Al2TeSe4 (I4/m), at 0.5 GPa / DFT (r2SCAN) / change in volume -2.341 %